First-principles data

r2SCAN+rVV10 run on anhydrous copper nitroprusside (CuFeN6OC5) finished: net moment = 0.00 μB per atom
DFT (r2SCAN) run on FeUSi [Pnma, orthorhombic] (remark: the magnetic order is undecided) finished: net moment = 0.18 μB per atom
r2SCAN+rVV10 run on Al2MgSe4 [I-4, tetragonal] finished: net moment = 0.00 μB per atom
DFT (r2SCAN) run on Ba2YB2O6Cl [P21/m, monoclinic] finished: net moment = 0.00 μB per atom
DFT (r2SCAN) run on RuMoV2 [Fm-3m, cubic] finished: net moment = 0.00 μB per atom
DFT (r2SCAN) run on V7Sc8FeO32 [P1, triclinic] (remark: the magnetic order is undecided) finished: net moment = 0.06 μB per atom
DFT (r2SCAN) run on CTAS (CTAS) finished: net moment = 0.00 μB per atom
DFT (r2SCAN) run on Al2ZnAu7 [I4/mmm, tetragonal] finished: net moment = 0.00 μB per atom
DFT (r2SCAN) run on Ru3TiO8 [Immm, orthorhombic] (remark: the magnetic order is undecided) finished: net moment = 0.00 μB per atom
DFT-LDA run on NbScP [Pnma, orthorhombic] finished: net moment = 0.00 μB per atom
DFT (r2SCAN) run on Co4Fe3Mn [Im-3m, cubic] finished: net moment = 2.36 μB per atom
DFT (r2SCAN) run on Ta8OsGa7F48 [P1, triclinic] (remark: the magnetic order is undecided) finished: net moment = 0.05 μB per atom
PBE0 run on Ca3La2Ag3ScF18 [P3] finished: net moment = 0.00 μB per atom
DFT (r2SCAN) run on Yb2Sn2O7 [Fd-3m] (remark: the magnetic order is undecided) finished: net moment = 0.18 μB per atom
DFT (r2SCAN) run on RhSbSe [P213, cubic] finished: net moment = 0.00 μB per atom
r2SCANh run on Ni36Zn3CuO40 [P-1, triclinic] (remark: the magnetic order is undecided) finished: net moment = 0.09 μB per atom